Calculated properties

Q: What does PBEsol, with HSE06's band energies give for HgBeTe2 (I-42d) (remark: not converged)?
A: The mobility of electrons along the unique axis c of a uniaxial crystal is 370 cm²/Vs.